compound; space group; system; lab value; functional; remark; ΔE_f [eV atom⁻¹]
TaW3; Cmmm; -; -; PBEsol; -; -0.06
O8Si3Zr; P2/m; -; -; MACE-MPA-0 (machine-learned potential); -; -2.83
O6Sn5Zn; Pm; -; -; r2SCAN+D3(BJ); -; -1.39
Cu4Ru4TbYZr2; P3m1; -; -; PBEsol; -; -0.23
Al2In4P2As3Sb; P1; -; -; PBEsol; doubtful: it includes the strain energy of another functional's geometry; -0.24
BaScO2I; Cmcm; -; -; revPBE; doubtful: it includes the strain energy of another functional's geometry; -2.76
CsRb3Ba4I12; Pm; -; -; PBEsol; -; -1.89
Bi2GeTe4; R3m; free-standing 2D crystal, 1 monolayer; -; vdW-DF2; doubtful: it includes the strain energy of another functional's geometry; -0.10
GaIn2S3Se; P3m1; free-standing 2D crystal, 1 monolayer; -; LDA; doubtful: it includes the strain energy of another functional's geometry; -0.52
RuIr; P-6m2; -; -; LDA; doubtful: it includes the strain energy of another functional's geometry; -0.03
3R-CuO2Y; -; -; -; PBEsol; -; -2.45
Bi2Sb2Se3Te3; Pm; free-standing 2D crystal, 1 monolayer; -; PBEsol+D3; -; -0.15
As4Ga5Sb; R3m; -; -; PBE; -; -0.29
edgarbaileyite (Hg6O7Si2); -; -; -; MACE-MPA-0 (machine-learned potential); doubtful: it includes the strain energy of another functional's geometry; -1.38
GeO8Sn3; Immm; -; -; PBE; -; -1.60
HgS4Zn3; P3m1; -; -; PBE+D3(BJ); doubtful: it includes the strain energy of another functional's geometry; -0.68
NRe2; P6_3/mmc; -; NRe2 (phase not stated): formation enthalpy = 4.1 kJ/mol (298 K); PBEsol; -; -0.10
Cl2YZr; R3m; free-standing 2D crystal, 1 monolayer; -; PET-OMat-S (machine-learned potential); doubtful: it includes the strain energy of another functional's geometry; -1.48
BiGe2Sb3Te8; Cm; -; -; r2SCAN; doubtful: it includes the strain energy of another functional's geometry; -0.03
Li3AgC2O6; P1; -; -; PBE; doubtful: it includes the strain energy of another functional's geometry; -1.57
O8Ta3Ti; P2/m; -; -; r2SCAN; doubtful: it includes the strain energy of another functional's geometry; -2.98
NbS2Se2Sn; P2/m; -; -; LDA; doubtful: it includes the strain energy of another functional's geometry; -0.66
Cd2S3SeZn2; Pm; -; -; r2SCAN; -; -0.84
Be2BrCl3; Cm; -; -; PBE+D3(BJ); -; -1.40
GeO4Si; Pmmm; -; -; PBE; -; -2.07
CuPt-ordered AsIn2P; R3m; -; -; PET-MAD-S 1.6 (machine-learned potential); -; -0.37
HfO8Si2Ti; I-4m2; -; -; PBE; -; -2.98
HfZr5CN5; Cm; -; -; PET-MAD-S 1.6 (machine-learned potential); -; -1.86
HfN3TiZr; Imm2; -; -; PET-OMAD-S (machine-learned potential); -; -1.93
AlGaO3; R32; -; -; PBE; -; -2.38
SnGeS2Se2; Pm; -; -; r2SCAN; doubtful: it includes the strain energy of another functional's geometry; -0.29
As5In6Sb; P31m; -; -; PBEsol; -; -0.16